MgZrCu4 in F-43m, Va_Mg^{×}, 24-site supercell, all Δμ = 0 relative to the elemental phases by optB88-vdW (remark: doubtful: it includes the strain energy of another functional's geometry) => defect formation enthalpy ΔH_f 1.82 eV
Zr4C2NO in R-3m, Va_N^{×}, 32-site supercell, all Δμ = 0 relative to the elemental phases by GGA-PBEsol => defect formation enthalpy ΔH_f 3.12 eV
Ga5AlN6 in Pm, Va_N^{×} (site 6 of 6), 24-site supercell, all Δμ = 0 relative to the elemental phases by r²SCAN => defect formation enthalpy ΔH_f 3.90 eV
MnPd5As in P4/mmm, Mn_i^{×}, 28-site supercell, all Δμ = 0 relative to the elemental phases by AM05 (remark: doubtful: it includes the strain energy of another functional's geometry) => defect formation enthalpy ΔH_f 0.29 eV
PtNiPb2O6 in R3, neutral O vacancy (site 2 of 2), 40-atom cell, from the pure elements by r²SCAN (remark: not the ground state) => defect formation enthalpy ΔH_f 1.75 eV
Na4NpO5 in I4/m, Np_Na^{×}, 30-site supercell, all Δμ = 0 relative to the elemental phases by GGA-PBEsol => defect formation enthalpy ΔH_f -1.02 eV
cubic perovskite CsMnCl3, O_i^{×}, 30-site supercell, all Δμ = 0 relative to the elemental phases by r2SCAN+rVV10 (remark: doubtful: it includes the strain energy of another functional's geometry) => defect formation enthalpy ΔH_f 1.04 eV
La2Cu3Ge in Fmmm, Ge_Cu^{×} (site 2 of 2), 36-site supercell, all Δμ = 0 relative to the elemental phases by GGA-PBEsol => defect formation enthalpy ΔH_f -1.25 eV
Ca2Zn3Ga4Sn in P-4m2, neutral Sn-on-Ca antisite, 30-atom cell, from the pure elements by SevenNet-0 (machine-learned potential) => defect formation enthalpy ΔH_f 1.89 eV
Nb6NiAu in Pm-3, Va_Nb^{×}, 32-site supercell, all Δμ = 0 relative to the elemental phases by SevenNet-0 (machine-learned potential) => defect formation enthalpy ΔH_f 1.80 eV
AuCu5Sn4Bi2 in P3m1, neutral Sn vacancy (site 3 of 4), 36-atom cell, from the pure elements by r²SCAN => defect formation enthalpy ΔH_f 1.34 eV
Sc6Au5Ga in C2/m, Va_Au^{×} (8-fold site), 36-site supercell, all Δμ = 0 relative to the elemental phases by PET-OMat-S (machine-learned potential) => defect formation enthalpy ΔH_f 2.04 eV
PtCu2Al in I-4m2, Va_Pt^{×}, 32-site supercell, all Δμ = 0 relative to the elemental phases by r2SCAN+SOC => defect formation enthalpy ΔH_f 2.42 eV
ZrNb2N3 in P-6m2, Va_N^{×} (site 2 of 3), 48-site supercell, all Δμ = 0 relative to the elemental phases by MACE-MPA-0 (machine-learned potential) => defect formation enthalpy ΔH_f 1.92 eV
B4P3As in P3m1, Va_B^{×} (site 3 of 4), 32-site supercell, all Δμ = 0 relative to the elemental phases by rSCAN (remark: doubtful: it includes the strain energy of another functional's geometry) => defect formation enthalpy ΔH_f 2.40 eV
MgZnSe2 in Cm, neutral Se vacancy (site 2 of 8), 32-atom cell, from the pure elements by r²SCAN => defect formation enthalpy ΔH_f 4.16 eV
La2Ir3PtSn4 in P-4m2, neutral La vacancy, 30-atom cell, from the pure elements by r2SCAN+SOC (remark: doubtful: it includes the strain energy of another functional's geometry) => defect formation enthalpy ΔH_f 4.55 eV
half-Heusler MgCuSb, Va_Mg^{×}, 24-site supercell, all Δμ = 0 relative to the elemental phases by DFT-LDA (remark: doubtful: it includes the strain energy of another functional's geometry) => defect formation enthalpy ΔH_f 1.16 eV
Mo2STe3 in P-6m2, neutral S interstitial, 48-atom cell, from the pure elements by rVV10 (remark: doubtful: the cells may differ in a second way, such as a distortion that only some of them made, so their differences needn't come from the stated change) => defect formation enthalpy ΔH_f 1.59 eV
Ca2Pd9Bi in P4/mmm, Va_Ca^{×}, 24-site supercell, all Δμ = 0 relative to the elemental phases by GGA-PBEsol => defect formation enthalpy ΔH_f 4.01 eV
Tl2SiSe3 in P-1, Se_Tl^{×} (8-fold site), 36-site supercell, all Δμ = 0 relative to the elemental phases by r²SCAN => defect formation enthalpy ΔH_f 2.08 eV
NbCoTe2 in P3m1, Co_Nb^{×}, 36-site supercell, all Δμ = 0 relative to the elemental phases by r2SCAN+rVV10 => defect formation enthalpy ΔH_f 2.07 eV
Ca2PdNi3As4 in P-4m2, Va_Ni^{×} (4-fold site), 30-site supercell, all Δμ = 0 relative to the elemental phases by r²SCAN => defect formation enthalpy ΔH_f 0.39 eV
Ru2Pt5AgAl7 in Cm, Va_Pt^{×} (site 5 of 5), 45-site supercell, all Δμ = 0 relative to the elemental phases by MS1 (remark: doubtful: it includes the strain energy of another functional's geometry) => defect formation enthalpy ΔH_f 2.30 eV
Pd4Au in Immm, Pd_Au^{×}, Pd-rich case, periodic cell with 35 atoms by HSE (remark: doubtful: it includes the strain energy of another functional's geometry) => defect formation enthalpy ΔH_f 0.00 eV
MgHfPd2 in P6_3/mmc, Pd_Mg^{×}, 32-site supercell, all Δμ = 0 relative to the elemental phases by OFR2 (remark: doubtful: it includes the strain energy of another functional's geometry) => defect formation enthalpy ΔH_f 0.16 eV
YSc4AlN6 in Pm, Al_Sc^{×} (site 2 of 4), 24-site supercell, all Δμ = 0 relative to the elemental phases by vdW-DF3-opt1 (remark: doubtful: it includes the strain energy of another functional's geometry) => defect formation enthalpy ΔH_f 2.18 eV
TiPd6Bi in P4/mmm, neutral Ti vacancy, 32-atom cell, from the pure elements by r²SCAN => defect formation enthalpy ΔH_f 3.04 eV
Ru15Rh in Amm2, Rh_Ru^{×} (site 11 of 11), Ru-rich case, periodic cell with 48 atoms by GGA-PBEsol => defect formation enthalpy ΔH_f 0.09 eV
La5GeSi2 in Fmmm, Si_Ge^{×}, 32-site supercell, all Δμ = 0 relative to the elemental phases by r²SCAN => defect formation enthalpy ΔH_f 0.30 eV
ZrIBr2 in Amm2, Va_Br^{×} (site 1 of 3), 32-site supercell, all Δμ = 0 relative to the elemental phases by PET-MAD-S 1.6 (machine-learned potential) (remark: doubtful: it includes the strain energy of another functional's geometry) => defect formation enthalpy ΔH_f 3.72 eV
Ga8Te3Se4S in Pm, Va_Te^{×} (site 3 of 3), 32-site supercell, all Δμ = 0 relative to the elemental phases by rVV10 => defect formation enthalpy ΔH_f 2.21 eV